DFT results

Formula  Symmetry  Case  Theory  Remark  Result
MgPbO$_{2}$  No. 99  two-dimensional crystal, thickness of 2 layers  HSE06@PBE  -  calculated smallest direct gap 2.606 eV
Rb4TiSe4  P-43m  neutral Rb interstitial, 36-atom cell  DFT (PBEsol)  doubtful  net spin magnetisation per cell 0.003 Bohr magnetons; largest single-site spin moment (m$_{max}$) 0.001 Bohr magnetons
ordered WS$_{1.25}$Te$_{0.75}$  No. 6  neutral antisite S on the W sublattice (site 2 of 4), supercell of 24 atoms  PBE+D3(BJ)  -  average displacement of first-nearest-neighbor atoms away from the defect site 0.049 Å; maximum atomic displacement in the host lattice 0.092 Å
ordered Al$_{1.5}$Ga$_{0.5}$O$_{3}$  No. 146  neutral antisite Ga on the Al sublattice (site 2 of 3), 40 atoms per supercell, pure elements as reference  r2SCAN+D3(BJ)  doubtful: it includes the strain energy of another functional's geometry  defect formation enthalpy ΔH$_{f}$ 3.07 eV
V2S2SeTe  P3m1  In substituting for V (next to 3 Se and 3 Te), 25% In  DFT (LDA)  -  density of states within about 0.4 eV of the Fermi energy 0.722 states/eV per atom; spin polarisation of the electronic states near the Fermi level -5.89 %; net spin magnetisation per cell 1.365 Bohr magnetons; largest single-site spin moment (m$_{max}$) 0.581 Bohr magnetons
HfCoGa  No. 189  (10$\bar{1}$0) surface plane, 6.0 Å thick layer  DFT (PBEsol)  -  average nearest-neighbour interatomic distance 2.481 Å; z$_{max}$ − z$_{min}$ of the slab's atomic positions 4.418 Å; smallest interatomic separation 2.379 Å
B4N3P  R-3m  sheet, 3 layers  DFT (r2SCAN)  -  calculated band gap 3.13 eV
TiPS$_{3}$  No. 148  two-dimensional crystal, thickness of 2 layers  DFT (r2SCAN)  doubtful: it includes the strain energy of another functional's geometry  cleavage energy E$_{cl}$ -0.03 J m⁻²
rock-salt germanium carbide  -  (001) surface plane, 10.8 Å thick layer  DFT (r2SCAN)  -  E$_{surf}$ 0.77 J m⁻²
Ta$_{2}$TiC$_{3}$  No. 12  (11$\bar{2}$0) biaxial strain ε = -0.75% (a {110} plane of the underlying cubic structure)  DFT (PBE)  -  density of states within about 0.4 eV of the Fermi energy 0.313 states/eV per atom
Zr3Fe4Sb2  P31m  neutral Zr-on-Fe antisite (9-fold site), 27-atom cell, from the pure elements  SevenNet-0 (machine-learned potential)  -  defect formation enthalpy ΔH$_{f}$ 0.92 eV
ordered Sn$_{0.25}$Ge$_{0.75}$C  -  two-dimensional crystal  SevenNet-0 (machine-learned potential)  -  mean 2D Young's modulus 88.97 N/m